* Zr₃GaO(100) slab (Cmcm), 5.2 Å thick film: DFT (PBEsol) N(E) within ~0.2 eV of EF 0.999 states/eV per atom
* La₆BiSb₃Te₂ (P1̄), Y_La defect (next to 1 Bi, 3 Sb and 2 Te), site fraction 1/18: DFT (PBEsol) N(E) within ~0.4 eV of EF 0.384 states/eV per atom
* PtPd₂Al (Fmmm), neutral Pt_Al defect, pure-element reservoirs, 32-atom supercell: OFR2 (remark: doubtful: it includes the strain energy of another functional's geometry) formation energy 3.14 eV
* HfPd₅Cu₂(100) slab (I4/mmm), 10.0 Å thick film: PET-OMat-S (machine-learned potential) specific surface energy 1.66 J/m^2
* RhCo (P2/m): PET-OMat-S (machine-learned potential) lowest zone-center optical phonon frequency (negative if imaginary) 102.3 cm-1
* La₄SnAsS₂ (P2/m), P_As defect, site fraction 1/4: r2SCAN meta-GGA lattice parameter a 7.489 Å, b-axis length 4.371 Å, length of lattice vector c 7.577 Å, doped-site bond distance d_avg, averaged over the 6 nearest neighbours 3.040 Å, atomic volume change ΔΩ/Ω0 -0.406 %
* Li₂SnPb₃Cl₁₀ (P1): DFT (PBEsol) average bond length from Pb to its 6 closest atoms 2.870 Å
* LaHfSbO₆(112̄0) slab (P312), 10.8 Å thick film: r2SCAN meta-GGA E_vac − E_CBM 3.74 eV
* Ta₃Si₂ (P4/mbm): PET-OMAD-S (machine-learned potential) ΔEf -0.65 eV/atom
* W2TiVO8 (Imm2), (010) surface, 10.1 Å film: r2SCAN meta-GGA calculated energy gap 0.00 eV
* Ag2InNiF8 (P2/m), neutral In-on-Ag antisite, 24-atom cell: HSE12 M_tot per cell 4 μB, highest spin moment of any atom 1.830 μB
* Y₅ScRh₃Pd₃ (Imm2): r²SCAN+D3(BJ) N(E) within ~0.4 eV of EF 0.511 states/eV per atom